Computed values

With PBEsol, we obtain for the (10-10) surface of KCrS2 (space group P-3m1) (9.3 Å film) a maximum site-projected spin moment of 2.730 Bohr magnetons. Calculations on a neutral Cl vacancy in CuH3NCl (space group I213) (48-atom cell, from the pure elements) with r2SCAN yield an E_form of 4.13 eV.